First-principles data

Formula, Space group, Functional, Result
TiTa2Fe8Al, P3m1, r2SCAN, volume 13.1 Å³/atom
ullmannite-type PdSbTe, -, r2SCAN, bulk modulus 85 GPa
CaSb2F8, "C2, #5", r2SCAN+rVV10, density 4.48 g/cm³; energy above competing phases 49 meV/atom; cohesive energy 4.30 eV/atom
Rb4OBr2, I4/mmm, HSE06, calculated least direct gap 1.71 eV; calculated band gap with spin-orbit coupling 1.71 eV